Simulation summary

amorphous InGaZnO4 cooled from the melt at 3 K/ps, 12 O atoms (those within 4 Å of the defect) at an O vacancy (charge +2; the missing O was bonded to 1 In, 1 Ga and 2 Zn; nearest metals Zn at 2.1 Å, Zn at 2.3 Å, In at 2.5 Å, Zn at 3.0 Å and Ga at 3.1 Å) / DFT (r2SCAN) (remark: not checked against measurements; a learned potential made the glass; includes a lasting rearrangement of the glass; without the cell's charged background, about 0.2 eV higher per unit of positive charge) / mean initial-state O 1s binding-energy shift (relative to the same atoms without the defect) 0.18 eV